Simulation summary

| Compound | Case | Method | Remark | Common logarithm of the net per-site reaction rate in s⁻¹ at 150 °C, competition from other reactions ignored | Common logarithm of the net per-site reaction rate in s⁻¹ at 250 °C, competition from other reactions ignored | Common logarithm of the net per-site reaction rate in s⁻¹ at 350 °C, competition from other reactions ignored |
|---|---|---|---|---|---|---|
| amorphous SiO2 with 4.1 OH per 100 Å² of surface | reaction O-H* + Ru(dmbd)(CO)3 → O-Ru(CO)3(dmbd·H)* (Ru(dmbd)(CO)3 = tricarbonyl(2,3-dimethylbutadiene)ruthenium) at a full inhibitor layer of trimethoxy(propyl)silane (bound by Si(nPr)(OMe)3 + H* → SiC5H13O2* + CH4O; 2.8 per nm²), less one molecule per cell,, at a gas pressure of 10 Pa, in a 1.45 nm² simulation cell | transition-state theory on r2SCAN+rVV10 | not checked against measurements; an unconfirmed saddle; one patch of a glass that a learned potential made; the product can fall back, so it assumes a further step that takes 1 s; the slab has a lower form; with estimated vibrations | -20.3 | -19.6 | -19.1 |